{"compound": "Ag3NaO2", "space_group": "Ibam, #72", "method": "Boltzmann equation in r2SCAN", "isotropic average of the lattice thermal conductivity tensor at 300 K (Boltzmann transport, r2SCAN meta-GGA) [W/m·K]": 2.20}
{"compound": "Be3ThLa2Si3", "space_group": "P63/mmc, #194", "method": "r2SCAN+rVV10", "net magnetic moment μ [Bohr magnetons per atom]": 0.04}
{"compound": "SnY2CaC", "space_group": "P4/mmm, #123", "method": "r²SCAN", "crystallographic density D_x [g/cm^3]": 4.87, "signed distance to the hull of all other phases (positive above) [meV per atom]": 11, "DOS at E_F [per eV per atom]": 0.09}
{"compound": "ZrCu2Br6", "space_group": "R-3, #148", "method": "r2SCAN+rVV10", "heat of formation [eV atom⁻¹]": -1.01}
{"compound": "Pb2Cs2ClF5", "space_group": "Imm2, #44", "method": "r2SCAN+rVV10", "maximum electromechanical coupling coefficient k_t² [%]": 15.0, "e_33,max [C/m²]": 1.01, "d_h [pC/N]": 17.7}
{"compound": "Pt2PdTa", "space_group": "I4/mmm, #139", "method": "r²SCAN", "heat of formation [eV atom⁻¹]": -0.72}
{"compound": "TaAs2S2", "space_group": "P3m1, #156", "method": "PBEsol with the coupling to phonons", "γ [mJ/(mol K²)]": 9.22}
{"compound": "perovskite cesium calcium hydride", "method": "r2SCAN+rVV10", "net magnetic moment μ [Bohr magnetons per atom]": 0.00}